According to r2SCAN shifted to the HSE06 gap + SOC, Pb3ZrF10 (Cmcm) has a refractive index at 589 nm for light polarized along a of 1.83, a nb(589 nm) of 1.82 and a refractive index along the c axis at 589 nm of 1.84.

At the r²SCAN level, monoclinic YSc2 (C2/m) shows a total magnetic moment per atom of 0.00 Bohr magnetons per atom.

According to r²SCAN, tetragonal RbLiFeSe2 (I-4m2) has a me* (DOS) of 13 mₑ, an electron effective density of states (Nc) at 300 K of 1.2e+21 per cm³, an energy separation to the next conduction band of the same spin of 0.03 eV, an effective mass of holes of 8.9 mₑ, a valence band DOS mass of 9.3 mₑ and an effective valence band density of states (300 K) of 7.1e+20 per cm³.

At the r²SCAN level, hexagonal Sc2Fe3Ir (P6_3/mmc) (remark: metallic, and in good metals electrons carry most of the heat) shows a bulk-to-shear modulus ratio of 1.73, a longitudinal wave velocity of 5.26 km s⁻¹, a transverse speed of sound of 3.00 km s⁻¹, a mean sound velocity vm of 3.34 km s⁻¹, a TD of 401 K and a minimum phonon thermal conductivity of 1.0 W/m·K.

According to r²SCAN, orthorhombic SrMg4Ag (Pmma) has a bandwidth of hyperbolic dispersion of 0.00 eV and a mean imaginary dielectric constant ε₂ due to interband transitions at wavelengths of 800 to 2500 nm of 36.

At the r2SCAN+U+rVV10 level, cubic Cs2RbCrCl6 (Fm-3m) shows an energy above the convex hull of 11 meV atom⁻¹ and a ρ of 3.28 g/cm^3.

According to r2SCAN+rVV10, trigonal K2SnSb2Se6 (P-3) has a mean atoms-in-molecules (AIM) charge on K of 0.82 e, a mean atoms-in-molecules (AIM) charge on Sn of 1.41 e, a mean atoms-in-molecules (AIM) charge on Sb of 0.92 e and a mean atoms-in-molecules (AIM) charge on Se of -0.81 e.

According to r2SCAN+U, cubic Ni2InO4 (Fd-3m) has a theoretical band gap of the insulating spin channel of 2.89 eV.

At the r²SCAN level, YRh5SnP2 (P4/mmm) shows a tin 5p occupation number per atom of 2.5, a normalized first moment of the occupied Sn 5p projected density of states about EF of -4.09 eV, a phosphorus 3p occupation number per atom of 3.4 and a normalized first moment of the occupied P 3p projected density of states about EF of -5.36 eV.

At the r²SCAN level, orthorhombic SrCo2AsN (Cmcm) shows a total magnetic moment per atom of 0.00 Bohr magnetons per atom.

At the r²SCAN level, CsAsF4 (P21) shows an elastic constant C44 of 2.7 GPa, an elastic constant C55 of 5.9 GPa, an elastic constant C66 of 9.4 GPa, an elastic constant C15 of 2.4 GPa, an elastic constant C25 of -0.1 GPa and an elastic constant C35 of 5.4 GPa.

According to r²SCAN, SrAu4Te (F-43m) has a CIELAB lightness of 78, a CIE 1976 a* coordinate of 3, a CIELAB b* of 4 and a CIELAB chroma C* of 5.

According to r2SCAN+U+rVV10, trigonal NaTlWCl6 (P-31c) has an enthalpy of formation of -1.29 eV atom⁻¹.

At the r²SCAN level, AcURu2 (R-3m) shows an Ac 6d projected DOS at the Fermi level (states/eV per Ac atom) of 0.44, an Ac 5f projected DOS at the Fermi level (states/eV per Ac atom) of 0.079, a U 6d projected DOS at the Fermi level (states/eV per U atom) of 0.40, a U 5f projected DOS at the Fermi level (states/eV per U atom) of 1.01 and a Ru 4d projected DOS at the Fermi level (states/eV per Ru atom) of 0.17.

At the r2SCAN + SOC level, C3H10Cl2N2Pd (Pbcm) shows a spin splitting of the valence band of 0.00 meV, a k-linear spin-splitting coefficient of the valence band of 0.00 eV Å, an energy separation of the spin-split conduction bands of 0.00 meV and a conduction-band spin-splitting constant α of 0.00 eV Å.

At the r²SCAN level, trigonal LaBiO2S (P3m1) shows a mh* (ab plane) of 2.5 mₑ and a hole mass parallel to the c-axis of 0.56 mₑ.